Calculated properties

## β-Si3N4 in P63/m, Al on Si's site next to C on Si's site, net spin 0 μB at charge -1 and 1 μB at charge -2
hybrid DFT (HSE06) results
remark: the pair isn't bound at some charges; such energies were too low in their lab check
vertical optical transition energy for electron ionization at q = -2: 2.49 eV
vertical emission energy for radiative hole capture at charge state -2: 3.28 eV

## rutile (TiO2), Cr_Ti defect, total spin moment of 0 μB in the +2 charge state and 1 μB in the +1 charge state
DFT (r2SCAN) results
remark: a lower electronic state was found; depends on the cell's size; the host also self-traps holes; such energies were too low in their lab check
vertical photoionization energy for hole emission from charge state +2: 1.23 eV

## β-Ga2O3 in C2/m, S on O's site next to a vacancy of O, on the O site with 3 Ga neighbours at a mean 1.91 Å and the O site with 3 Ga neighbours at a mean 1.91 Å, net spin 0 μB at charge +2 and 1 μB at charge +1, in a metastable form at charge +2
HISS results
remark: one charge is never the lowest (negative U); such values missed their lab check
vertical optical transition energy for electron ionization at q = +1: 2.97 eV

## cubic Y2O3, Sb_Y defect, 6-coordinate Y site, mean Y–O bond length 2.28 Å, spin-only moments 0 μB (charge -2) and 1 μB (charge -3)
DFT (r2SCAN) results
remark: it has rearranged away from the named sites; one charge is never the lowest (negative U); one charge would lose its carrier to a band; such energies were too low in their lab check
vertical optical transition energy for electron ionization at q = -3: 1.86 eV

## bixbyite In2O3, Mg_In defect, 6-coordinate In site, mean In–O bond length 2.19 Å, spin-only moments 2 μB (charge +1) and 1 μB (charge 0)
DD-r²SCAN results
remark: the same atoms are lower as another defect; the host also self-traps holes; such values missed their lab check
vertical photoionization energy for hole emission from charge state +1: 2.27 eV

## tetragonal SrTiO3, Ru_Ti defect, total spin moment of 1 μB in the -1 charge state and 0 μB in the -2 charge state
DFT (r2SCAN) results
remark: depends on the cell's size; may include a distortion of the host itself; such energies were too low in their lab check
vertical optical transition energy for electron ionization at q = -2: 0.88 eV
vertical emission energy for radiative hole capture at charge state -2: 1.42 eV

## monoclinic HfO2, S_O–V_O complex, first O site 3-coordinate by Hf, mean 2.08 Å, second O site 3-coordinate by Hf, mean 2.08 Å, spin-only moments 1 μB (charge -1) and 0 μB (charge -2)
HISS results
remark: it has rearranged away from the named sites; one charge is never the lowest (negative U); such values missed their lab check
vertical optical transition energy for electron ionization at q = -2: 1.25 eV

## θ-Al2O3 in C2/m, F on O's site, on the O site with 3 Al neighbours at a mean 1.79 Å, net spin 0 μB at charge +1 and 1 μB at charge 0, in a metastable form at charge +1
hybrid DFT (HSE06) results
remark: one charge is never the lowest (negative U); such energies were too low in their lab check
vertical optical transition energy for electron ionization at q = 0: 3.35 eV
vertical emission energy for radiative hole capture at charge state 0: 3.23 eV

## rutile SnO2 in P42/mnm, Au on Sn's site, net spin 0 μB at charge +1 and 1 μB at charge 0
DFT (r2SCAN) results
remark: such energies were too low in their lab check
vertical optical transition energy for electron ionization at q = 0: 1.60 eV
vertical emission energy for radiative hole capture at charge state 0: 0.17 eV

## hexagonal GeO2, P_Ge defect, total spin moment of 1 μB in the 0 charge state and 0 μB in the -1 charge state
DFT (r2SCAN) results
remark: one charge is never the lowest (negative U); such energies were too low in their lab check
vertical optical transition energy for electron ionization at q = -1: 2.08 eV
vertical emission energy for radiative hole capture at charge state -1: 2.13 eV

## sinoite (Si2N2O), substitutional vanadium on the Si site, total spin moment of 2 μB in the -1 charge state and 3 μB in the -2 charge state
DD-r²SCAN results
remark: such values missed their lab check
vertical optical transition energy for electron ionization at q = -2: 2.30 eV
vertical emission energy for radiative hole capture at charge state -2: 5.74 eV

## low quartz (SiO2), B_Si–Cu_i complex, total spin moment of 0 μB in the 0 charge state and 1 μB in the -1 charge state
DFT (r2SCAN) results
remark: one charge is never the lowest (negative U); such energies were too low in their lab check
vertical optical transition energy for electron ionization at q = -1: 3.36 eV
vertical emission energy for radiative hole capture at charge state -1: 3.24 eV

## hexagonal La2O3, Sr_La defect, total spin moment of 2 μB in the +1 charge state and 1 μB in the 0 charge state
HISS results
remark: the same atoms are lower as another defect; the host also self-traps holes; such values missed their lab check
vertical photoionization energy for hole emission from charge state +1: 2.09 eV

## ZB GaAs, O_As–V_As complex, μ_tot(q = -1) = 1 μB, μ_tot(q = -2) = 0 μB, q = -1 in a metastable atomic configuration
DFT (r2SCAN) results
remark: one charge is never the lowest (negative U); the same atoms are lower as another defect; such energies were too low in their lab check
vertical optical transition energy for electron ionization at q = -2: 0.43 eV
vertical emission energy for radiative hole capture at charge state -2: 0.52 eV

## diamond-cubic Ge in Fd-3m, cubic, Bi_Ge–C_Ge complex, total spin moment of 1 μB in the 0 charge state and 0 μB in the -1 charge state
DD-r²SCAN results
remark: such values missed their lab check
vertical optical transition energy for electron ionization at q = -1: 0.21 eV
vertical emission energy for radiative hole capture at charge state -1: 0.49 eV

## HfZrO4 in Pc, Sc on Hf's site next to interstitial H, net spin 1 μB at charge -1 and 0 μB at charge -2
HISS results
remark: one charge is never the lowest (negative U); such values missed their lab check
vertical optical transition energy for electron ionization at q = -2: 5.34 eV

## monoclinic ZrO2 in P21/c, Tc on Zr's site, net spin 2 μB at charge -3 and 1 μB at charge -4, in a metastable form at charge -4
hybrid DFT (HSE06) results
remark: one charge is never the lowest (negative U); the spin is unsure; one charge would lose its carrier to a band; such energies were too low in their lab check
vertical optical transition energy for electron ionization at q = -4: 1.32 eV

## InGaZnO4 in P2/m, monoclinic, F_i–F_i complex, ordered-cation model, N↑ − N↓ equivalent to 1 μB at q = -1 and 0 μB at q = -2, q = -2 not in its lowest-energy configuration but a metastable one
hybrid DFT (HSE06) results
remark: one charge is never the lowest (negative U); such energies were too low in their lab check
vertical optical transition energy for electron ionization at q = -2: 2.23 eV
vertical emission energy for radiative hole capture at charge state -2: 0.79 eV

## 4H-SiC, Be_Si–Cl_C complex, hexagonal C site plus cubic (k) Si site, M(q = 0) = 1 μ_B, M(q = -1) = 0 μ_B
HISS results
remark: depends on the cell's size; such values missed their lab check
vertical optical transition energy for electron ionization at q = -1: 1.06 eV
vertical emission energy for radiative hole capture at charge state -1: 2.62 eV

## diamond cubic Si in Fd-3m, cubic, As_Si–Sb_Si complex, total spin moment of 1 μB in the +1 charge state and 0 μB in the 0 charge state
HISS results
remark: it has rearranged away from the named sites; the pair isn't bound at some charges; such values missed their lab check
vertical optical transition energy for electron ionization at q = 0: 1.08 eV
vertical emission energy for radiative hole capture at charge state 0: 0.34 eV